Computed values

[DFT (LDA)] Cu2CoHfSe4 (I-42m): net moment = 0.38 μB/atom
[r²SCAN+rVV10] tetragonal YRu2GeP (I4mm, No. 107): calculated band gap = 0.00 eV